First-principles data

FeIrMn4 [P4/mmm, no. 123] was studied in r2SCAN, where its volume per atom equals 13 Å³/atom.